DFT-r2SCAN run on CsTmMo2O8 (P-3m1) finished: electric field gradient Vzz at Cs = -4.55 ×10²¹ V/m², asymmetry parameter η of the Cs EFG tensor = 0.00, absolute value of eQV_zz/h at the cesium nucleus = 0.377 MHz, position of the highest-frequency peak in the cesium NQR spectrum = 0.081 MHz, electric field gradient Vzz at Mo = 1.92 ×10²¹ V/m², asymmetry parameter η of the Mo EFG tensor = 0.00